Simulation summary

According to hybrid DFT (HSE06), CdSnP2 (P-4m2) has a strong-absorption edge at α = 10 × 10⁴ cm⁻¹ of 1.860 eV, a power reflection coefficient at 589 nm of 30.86 %, a 589 nm refractive index of 3.341, an absorption index k at 589 nm of 0.696, a 193 nm refractive index of 1.795 and an absorption index k at 193 nm of 2.601. As measured, CdSnP2 (chalcopyrite, I-42d) has a refractive index of 3.1 (at 1600 nm).
According to EAM (force field), ZrPd8 (I4/mmm) has a volume per atom of 15.7 A^3/atom.
According to DFT (PBEsol), Ca2CrP3 (P-1) (-1% (001) biaxial strain) has a volume per atom of 18.9 A^3/atom.
At the DFT (r2SCAN) level, LaAg5Se4 (C2/m) (remark: doubtful: the gap is so narrow that the bands may be crossed or inverted) shows a computed E_g of 0.06 eV.